With PET-MAD-S 1.6+D3(BJ) (machine-learned potential), we obtain for cubic Ba<sub>2</sub>BiTaO<sub>6</sub> (uniaxially strained by -1.5% along [001]) a lowest optical phonon at the zone centre (negative if imaginary) of -151.4 cm⁻¹.

Calculations on ordered In<sub>0.5</sub>Ga<sub>0.5</sub>Sb (space group P3m1) (uniaxially strained by +1% along [11-20]) with PET-OMat-S (machine-learned potential) yield a lowest optical phonon at the zone centre (negative if imaginary) of 32.24 cm⁻¹.

Calculations on Sn2SSe (space group Pmn21) (at 1.5 GPa) with rVV10 yield a lowest optical phonon at the zone centre (negative if imaginary) of 33.71 cm⁻¹.

Calculations on Ga2Al2AsSb3 (space group R3m) (-2.25% uniaxial strain along [0001], other dimensions held) with PBEsol yield a lowest optical phonon at the zone centre (negative if imaginary) of 35.27 cm⁻¹.

Calculations on Ba<sub>2</sub>AlTaO<sub>6</sub> (space group P4/mmm) (biaxial ε<sub>∥</sub> = +2%, (001) plane) with PBEsol yield a lowest optical phonon at the zone centre (negative if imaginary) of 67.43 cm⁻¹.

Calculations on BaPbZr<sub>2</sub>O<sub>6</sub> (space group Amm2) with PBEsol yield a lowest optical phonon at the zone centre (negative if imaginary) of -40.52 cm⁻¹, a mean electronic relative permittivity of 5.504 and a long-wavelength refractive index (mean over directions) of 2.346.

With r²SCAN, we obtain for BaPd<sub>2</sub>Sb<sub>2</sub> (space group P4/mmm) (+2% equibiaxial strain in (001), other strain components zero) a lowest optical phonon at the zone centre (negative if imaginary) of 41.99 cm⁻¹.

Calculations on ordered Ge<sub>0.5</sub>Si<sub>0.5</sub>N (space group R3m) with PET-MAD-S 1.6+D3(BJ) (machine-learned potential) yield a lowest optical phonon at the zone centre (negative if imaginary) of 149.5 cm⁻¹.